First-principles data

[TASK on r2SCAN geometries] SiGe (F-43m) with Mn on 6.25% of the Si sites (1.5×10²¹ cm⁻³), ordered alloy, periodic array of neutral dopants, at the undoped r2SCAN lattice, no spin-orbit coupling (remark: not checked against measurements; its carriers are neither clearly free nor bound; the valence band edge is ill-defined): shift on doping of the lowest level into which the valence band edge splits (majority spin) = -0.713 eV, spectral weight of the lowest level into which the valence band edge splits (majority spin) = 33 %, shift on doping of the second-lowest level into which the valence band edge splits (majority spin) = 0.763 eV, spectral weight of the second-lowest level into which the valence band edge splits (majority spin) = 62 %
[DD-r2SCAN] wurtzite GaN (P63mc), Be on Ga's site next to a vacancy of Ga, net spin 3 μB at charge -1 and 2 μB at charge -2, in a metastable form at charge -2 (remark: the spin is unsure; such values missed their lab check): emission width at 0 K (hole capture at charge -2) = 0.36 eV
[rev-vdW-DF2//r2SCAN+rVV10] Cl-covered Ru(10-10) at a coverage of 6.5 Cl atoms/nm², starting from the clean surface, removal of one surface atom as RuCl4(g), 0.92 nm² cell (remark: not checked against measurements; an upper bound; its electronic state is in doubt; r2SCAN+rVV10's magnetism here may be an artefact): removal energy (at the easiest site found, with any ligands taken from the surface) = 9.05 eV
[HSE06 hybrid DFT] bixbyite In2O3, substitutional Zn on the In site paired with substitutional F on the O site, charge +1, spin 1/2, on the In site with 6 O at a mean 2.19 Å, about C1 symmetry, nucleus: In with 6 O at 2.17 to 2.22 Å, 2.22 Å from the atom with the most spin: quadrupole coupling eQVzz/h of ¹¹⁵In = 152 MHz, field-gradient asymmetry η = 0.21, net spin on the atom (in its Voronoi cell) = -0.004 electrons, net s spin on the atom (in its PAW sphere) = -0.003 electrons, net p spin on the atom (in its PAW sphere) = -0.003 electrons, net d spin on the atom (in its PAW sphere) = 0.001 electrons
[r2SCAN+rVV10] single Ag adatom on bare CoSi2(111), ending in a Si-Co-Si trilayer: distance to the nearest Si atom (at its lowest site) = 2.54 Å, height above the clean surface's outermost atom (at its lowest site) = 1.19 Å, Bader charge (at its lowest site) = 0.03 e, magnitude of its Hirshfeld spin moment (at its lowest site) = 0.00 μB
[RPBE on r2SCAN geometries] tetragonal Al3Ru2 (I4/mmm), substitutional Cr on the Ru site, rich limits set by the pure elements or spontaneous vacancies, ignoring other compounds (remark: not checked against measurements): solution energy (Ru-rich, Cr from bulk Cr) = 1.35 eV, solution energy (Al-rich, Cr from bulk Cr) = -0.33 eV
[TASK on r2SCAN+rVV10 geometries] parallel-plate capacitor of wurtzite-type AlN(0001) with both Pt(111) plates grounded, 8 cation planes thick, fcc Pt strained to fit the film, abrupt single-domain model, with 1 N added for each outermost cation at its top interface, polarized away from the top interface (remark: not checked against measurements; an electrode reconstructed): out-of-plane electric field in the film (negative if it opposes the polarization) = -3.1 MV/cm
[RPBE on r2SCAN geometries] MoC (P-6m2), Na migration by the vacancy mechanism, on Mo's site, paired with a vacancy of Mo (remark: not checked against measurements; the host rearranges differently round the pair and the lone vacancy): solute-vacancy binding energy (positive if they attract) = 1.16 eV